| Crystal | Symmetry | System | Method | Remark | Result | measured |
|---|---|---|---|---|---|---|
| chalcopyrite ZnSnN2 | - | at 2.5 GPa | PBEsol | doubtful: the gap is so narrow that the bands may be crossed or inverted | calculated min. direct gap 0.054 eV | - |
| Pb5GeTe6 | C2/m | - | B3LYP | - | calculated min. direct gap 1.610 eV | - |
| ordered MgTe0.25Se0.75 | Pm-3m | (111) biaxial strain, ε = +1% | TASK | - | calculated min. direct gap 3.266 eV | - |
| Si3Ge2Sn | I-4m2 | uniaxially strained by +2.4% along [001] | rSCAN | - | calculated min. direct gap 0.480 eV | - |
| ZrHf2SSe5 | P3m1 | uniaxially strained by -0.5% along [11-20] | r2SCAN0 | - | calculated min. direct gap 2.531 eV | - |
| stannite Cu2HgGeS4 | I-42m | - | HSE06 | - | calculated min. direct gap 1.088 eV | Cu2HgGeS4 (high-temperature orthorhombic, Pmn21): band gap 1.6 eV |
| PbB2GeO6 | R-3 | on the lattice of CaB2GeO6 | r2SCAN+rVV10 | - | calculated min. direct gap 4.829 eV | - |
| Cu2HgSiSeTe3 | Cm | uniaxially strained by -1.2% along [100] | HSE06 | - | calculated min. direct gap 0.862 eV; E_strain 0.875 meV per atom; uniaxial tensile stress (negative in compression) -0.751 GPa | - |
| BeNa2I3Br | Cm | - | HSE06 | - | calculated min. direct gap 4.924 eV | - |
| SiSe2 | I-42d | - | HSE06 | - | calculated min. direct gap 3.540 eV | - |
| Mg3HgO4 | R-3m | - | HSE06 | - | calculated min. direct gap 2.573 eV | - |
| MgMoTeO6 | P312 | with the lattice vectors of MgMnTeO6 | PBEsol | - | calculated min. direct gap 1.019 eV | - |
| Li2SiSSe2 | Imm2 | with the lattice vectors of Li2GeSSe2 | TPSS | - | calculated min. direct gap 0.650 eV | - |
| KBa2SbO | P4/mmm | - | ωB97X | - | calculated min. direct gap 4.727 eV | - |
| sodium copper carbide (NaCuC2) | P4/mmm | - | PBEsol | - | calculated min. direct gap 0.973 eV | - |
| ordered ScClI1.5Br0.5 | P1 | - | PBE0-1/3 | - | calculated min. direct gap 4.657 eV | - |